* Si–Si scission by aqueous HF/CH3COOH in Si(SiH₃)F₂-SiH₃ (Si cluster model), 3 further explicit waters, etchant at 1 mol/L, its parts already together, associative path: B3LYP-D4/C-PCM (remark: this method missed its lab check; rough, as its top isn't a saddle; B3LYP-D4 and ωB97M-V disagree, so the saddle may be misplaced) increase in Gibbs energy at 25 °C across the pair of points setting the barrier in ωB97M-V 105.9 kJ mol⁻¹
* an isolated pair of neutral P and Au atoms, lowest electronic state found, classical scattering by the repulsive part of the potential, by centre-of-mass energy: scalar-relativistic ωB97M-V (remark: not checked against measurements) elastic momentum-transfer cross section Qm at 100 eV 4.03 Å², elastic momentum-transfer cross section Qm at 300 eV 2.57 Å², elastic momentum-transfer cross section Qm at 1000 eV 1.37 Å², elastic momentum-transfer cross section Qm at 3000 eV 0.697 Å²
* an O vacancy in a stack of monoclinic ZrO2(010) between TiN(001) electrodes with 5.5 more O per nm², 2.0 Å from the electrode's outer plane at interface 1, at a site bonded to 1 Ti + 2 Zr, 9.2×10¹³ per cm²: GGA-PBEsol (remark: one site in one model; the defect moves or rebonds away from this site; includes another atom's leaving its site) defect-induced gain in Bader electrons of the electrode 1.03
* gas-phase reaction Ti(iBu)4 → TiH(iBu)3 + Me2C=CH2: transition-state theory on ωB97M(2)//ωB97M-V (remark: not checked against measurements; the saddle lies below the separated products) log10(k∞/s⁻¹) at 200 °C 0.0, log10(k∞/s⁻¹) at 300 °C 2.2, log10(k∞/s⁻¹) at 400 °C 3.8
* gas-phase ion-pair formation e⁻ + Ni(CO)2(NCMe) → Ni(CO)(NCMe)⁻ + CO⁺ + e⁻, NCMe: acetonitrile: ωB97M-V//ωB97X-D3(BJ) (remark: not checked against measurements; the double hybrid and the other functionals disagree) thermochemical reaction threshold ΔE(0 K) 15.09 eV
* methylated a-SiO₂ (SiOCH model) with 2.8 Si-CH₃ and 1.4 OH per nm², SiH3Cl adsorbed, 1.45 nm² cell, gas at 10 Pa: transition-state theory on HSE06-D3(BJ)//r2SCAN+rVV10 (remark: not checked against measurements; one patch of a glass that a learned potential made; the slab may have a lower form) log10 of the equilibrium site occupancy (fraction of sites) by the intact molecule at 250 °C, neglecting reactions -6.6
* Sn-doped, O-deficient polar orthorhombic Pca2_1 ZrO₂ with Sn on 6.25% of cation sites and uncompensated vacancies on 1.56% of O sites, stress-free, one quasi-random Zr30Sn2O63 cell, uniform polarization reversal with oxygen crossing the cation planes, through Pbcm: r²SCAN (remark: the same calculation in r2SCAN+rVV10 missed its lab check; real films switch at far lower fields) intrinsic coercive field for forward switching, from the steepest slope of the energy path 13.8 MV/cm, intrinsic coercive field from the maximum slope of the switching path, backward 13.1 MV/cm
* 2H-tungsten disulfide, cadmium dopant on a tungsten site: r2SCAN+rVV10 with HSE06 band edges E_ZPL (hole capture, initial charge -2) 1.09 eV, dFC (hole capture, initial charge state -2) 0.04 eV, emission linewidth at 300 K for hole capture by the -2 charge state 0.11 eV
* P42/nmc HfO₂ containing 6.25 cation% La, 6.25 cation% Al and compensating vacancies on 3.12% of O sites, stress-free, one quasi-random Hf28La2Al2O62 cell: r2SCAN+rVV10 (remark: not checked against measurements; the tetragonal cell is distorted, and is tetragonal only on average) shortest axis of the pseudocubic unit cell 5.078 Å, intermediate axis length of the pseudocubic unit cell 5.089 Å, longest pseudocubic lattice constant 5.144 Å
* MoOF2 adsorbed on Mo(110): r2SCAN+rVV10//rev-vdW-DF2 (remark: the same calculation in rev-vdW-DF2 missed its lab check on binding energies; some starts fell apart, so it may be short-lived) Gibbs free energy change on adsorption (harmonic) at 200 °C and 10 Pa -3.20 eV, Gibbs free energy change on adsorption (harmonic) at 300 °C and 10 Pa -2.91 eV, Gibbs free energy change on adsorption (harmonic) at 400 °C and 10 Pa -2.63 eV
* 4H-SiC in P63mc, O on C's site next to O on C's site, 4H polytype, charge +2, on the C site with 4 Si at 1.88 to 1.90 Å: r²SCAN q_Bader(C) for one atom 4.3 Å from the defect center -2.73 e
* pair of neutral He and W atoms in vacuum, lowest electronic state found, spin-unrestricted: scalar-relativistic r2SCAN net number of unpaired electrons at 3 Å 6
* C2/m β-Ga₂O₃ with 2.5% Zr substitution on the Ga sublattice (9.5×10²⁰ dopants/cm³), periodic array of neutral dopants, site beside 6 O, at the undoped r2SCAN lattice, no spin-orbit coupling: LAK on r2SCAN geometries (remark: not checked against measurements) doped-to-undoped band velocity ratio at the Fermi surface, corrected for supercell band folding 0.97, spectral weight retained by the unfolded band at EF 96 %, fraction of the band's weight on zirconium at the Fermi surface 1.8 %, projection of the pristine host band onto the atom the dopant replaces, at the Fermi surface 1.3 %
* reactant complex (RC) of the protolysis AlF₃(g) + HCOOH(g) → Al(HCOO)F₂(g) + HF(g), singlet: PBE0-D3(BJ)//ωB97X-D3(BJ) (remark: not checked against measurements) 298 K enthalpy referenced to the isolated reactants -161.9 kJ mol⁻¹
* wet-etch step in which aqueous NH₂OH, reacting through its O, breaks the Ti-O bond of Ti(OH)₃-OTi(OH)₃ (cluster model for TiO₂), 3 further explicit waters, etchant at 1 mol/L, an alternative to the lowest path found, a path on which the metal first binds the new group: ωB97M-V/C-PCM//B3LYP-D4 (remark: this method missed its lab check; the metal has fewer neighbors than in many solids, so may react far more easily than its film; the metal may hold too few waters; ωB97M-V's barriers on metals are below measured ones; forms with a further bridge, which can be much lower, were left out) activation free energy at 25 °C (largest rise from the reactants or any earlier minimum) 48.0 kJ mol⁻¹
* gas-phase reaction of MoCl₅ with HN(CH₃)₂ to form Mo(N(CH₃)₂)Cl₄ by proton transfer and HCl elimination: PW6B95-D3(BJ)//ωB97X-D3(BJ) (remark: the same calculation in ωB97M-V missed its lab check on activation energies) activation enthalpy at 298 K relative to the separated reactants on the doublet surface 16.1 kJ mol⁻¹
* pair of neutral N and Zn atoms in vacuum, lowest electronic state found, relative to the separate atoms: scalar-relativistic PBE0 (remark: not checked against measurements) two-body interaction energy at 0.4 Å separation 841.0 eV, two-body interaction energy at 0.45 Å separation 588.0 eV, two-body interaction energy at 0.5 Å separation 417.8 eV, two-body interaction energy at 0.6 Å separation 223.7 eV, two-body interaction energy at 0.7 Å separation 128.4 eV, two-body interaction energy at 0.8 Å separation 77.41 eV
* wurtzite zinc oxide in P6₃mc, #186, interstitial nitrogen, net spin 1 μB at charge +2 and 2 μB at charge +1, in a metastable form at charge +2: DD-r2SCAN (remark: one charge is never the lowest (negative U); from an extrapolated curve; such values missed their lab check) relaxation energy in charge state +2, from the equilibrium geometry of charge state +1 1.17 eV, Huang–Rhys factor in charge state +2, starting from the geometry of charge state +1 43
* (100) surface of β-ZrF₄, reaction Zr* + PMe3(g) → Zr(PMe3)* at a top Zr atom (originally bonded to 6 F), 1.54 nm² cell: RPBE//r2SCAN+rVV10 (remark: not checked against measurements) reaction energy of the ligand's uptake -0.58 eV
* t-phase ZrO₂ (P42/nmc) with 6.25 cation % Y filled layer by layer into adjacent cation planes stacked along [010] of the polar phase and compensating vacancies at 1.56% of the O positions, stress-free, Zr30Y2O63 cell: GGA-PBEsol (remark: the same calculation in r2SCAN+rVV10 missed its lab check) mean static relative permittivity at constant strain 45.3, minimum principal value of the static relative permittivity tensor at fixed strain 22.3, intermediate principal value of the clamped static dielectric tensor 56.0, ε_max^S (static, largest principal value) 57.5
* a free-standing (112) film of 8 cation layers cut from tetragonal (P42/nmc) Hf0.5Zr0.5O2, indexed on a 3.6 × 3.6 × 5.2 Å cell, Hf and Zr in alternate planes, with 1 × (O replaced by NH) on each face per 37 Å² cell: r2SCAN+rVV10 (remark: not checked against measurements; it may have no barrier to the lower form; sensitive to the arrangement of H; only metastable) bond length averaged over cation layer 7 counting inward from the surface with the higher vacuum level E_vac 2.131 Å, bond length averaged over cation layer 8 counting inward from the surface with the higher vacuum level E_vac 2.119 Å
* amorphous In-Ga-Zn oxide (In:Ga:Zn = 2:2:1), Ga atom (bonded to 5 O; to 4 O without the defect; 3.60 Å from the defect) at interstitial H (charge +1; as a hydroxyl; nearest metals Ga at 2.4 Å, In at 2.6 Å, In at 2.7 Å, In at 3.0 Å and Ga at 3.3 Å): r²SCAN (remark: not checked against measurements; a learned potential made the glass; includes a lasting rearrangement of the glass; without the cell's charged background, about 0.2 eV higher per unit of positive charge; with the core hole its sign may differ) Ga 1s XPS binding energy shift (initial-state approximation) referenced to the mean of all Ga sites in the defect-free film -0.14 eV, defect-induced initial-state shift in the Ga 1s binding energy of the same atom 0.05 eV
* the reaction CH3N* → CH2N* + H* on Si-terminated TiSi(210) (axes b < c < a): r2SCAN+rVV10//rev-vdW-DF2 (remark: not checked against measurements) ΔE of reaction with adsorbates at infinite separation 0.58 eV
* Co–ligand bond scission on Al/Co-terminated CoAl(110) (Co(cyclo[CCHCHCHCH])* → Co* + cyclo[CCHCHCHCH]*): harmonic transition-state theory on rev-vdW-DF2 (remark: this method missed its lab check on barriers; the program warned about an electronic state; the saddle has no imaginary mode on a rigid slab) 300 °C reverse rate constant per site at unit coverages, log10(k/s⁻¹) 11.1
* an O vacancy in amorphous InGaZnO4 (cooled at 3 K/ps), mean over 4 sites with 1 In + 1 Ga + 1 Zn around the O site: HSE (remark: a learned potential made the glass; not checked against measurements; the RPA puts such levels lower in energy; leaves out sites that trap nothing; some of its traps are shallow in r2SCAN, and may ionise in a larger cell) (2+/0) level's depth below the conduction band minimum 0.16 eV, position of the +2/0 charge-state transition below the conduction band bottom, once each charge state has taken any downhill hop -0.25 eV, thermodynamic +2/0 transition level measured down from the CBM, both charges on a single site 0.37 eV
* magnesium oxide (MgO) in Fm-3m, #225, pair made of an oxygen monovacancy and a sodium dopant on a magnesium site, in its lowest form at each charge: HSE (remark: not checked against measurements) (0/-) level relative to the valence band maximum 4.43 eV, shift per unit pressure of the (0/-1) defect level measured from the valence band edge, ET − EV 10 meV/GPa, d(EC − ET)/dp, 0/-1 level 55 meV/GPa
* gaseous MoOCl(OH), name: chloro(hydroxo)oxomolybdenum: binary-encounter-Bethe (BEB) theory on Hartree-Fock orbitals with an ωB97M-V threshold (remark: not checked against measurements; Hartree-Fock's electronic state may differ from DFT's) total cross section for ionization by electron impact at 10 eV 0.0553 Å², total cross section for ionization by electron impact at 12 eV 0.204 Å², total cross section for ionization by electron impact at 15 eV 0.989 Å², total cross section for ionization by electron impact at 20 eV 3.14 Å², total cross section for ionization by electron impact at 30 eV 6.30 Å², total cross section for ionization by electron impact at 50 eV 9.08 Å²
* HBr adsorbed on Si-terminated C54-TiSi2(111) precovered with 18.4 Si per nm², 1.36 nm² cell: r2SCAN+rVV10//rev-vdW-DF2 (remark: the same calculation in rev-vdW-DF2 missed its lab check on clean surfaces; the surface itself rearranges; the layer rearranges into a lower form than its reference; an adsorbed state may be short-lived; the layer is metastable) adsorption energy E_ads (negative = bound) -0.89 eV, ΔE_ads relative to the clean surface (positive = weaker adsorption) -0.64 eV
* Al(CH₂CHCH₂)(N(CH₃)₂)2(ad) on the (110) face of RhAl ending in a mixed Al–Rh layer: detailed balance with unit sticking on r2SCAN+rVV10//rev-vdW-DF2 (remark: the same calculation in rev-vdW-DF2 missed its lab check on binding energies) log10(kd/s⁻¹) for desorption at 200 °C -14.8, log10(kd/s⁻¹) for desorption at 300 °C -8.4, log10(kd/s⁻¹) for desorption at 400 °C -4.0
* surface-hydroxylated m-HfO₂(-111) (2.3 OH_t and 2.3 OH_br per nm²), surface Hf atom (bonded to 6 O, and to Ru of the adsorbate; 1.9 Å below the adsorbate-free surface's top heavy atom) beside the adsorbed product of the step O-H* + RuCp2 → O-Ru(C5H5)* + CpH, coverage 0.76 per nm²: r2SCAN on r2SCAN+rVV10 geometries (remark: the product may have lower forms) Q_Bader of Hf (ground state) 2.55 e, net Bader charge of the core-ionized hafnium atom, core-hole charge included 2.63 e
* gaseous CpH, name: cyclopentadiene: binary-encounter-Bethe (BEB) theory on Hartree-Fock orbitals with an ωB97M-V threshold maximum total ionisation cross section by electron impact 11.2 Å²
* gaseous GeH(NMe2), name: (dimethylamido)hydridogermanium: binary-encounter-Bethe (BEB) theory on Hartree-Fock orbitals with an ωB97M-V threshold (remark: not checked against measurements) total cross section for ionization by electron impact at 70 eV 11.8 Å², total cross section for ionization by electron impact at 100 eV 11.2 Å², total cross section for ionization by electron impact at 200 eV 8.67 Å², total cross section for ionization by electron impact at 500 eV 4.98 Å², total cross section for ionization by electron impact at 1000 eV 2.99 Å²